formula; space group; system; method; calculated smallest direct gap [eV]
LaY3Hf4O14; #166; -1.5% biaxial strain in the (0001) plane; vdW-DF2; 3.709
Ag5SbO4Te; #129; -; DFT-HSE06; 1.135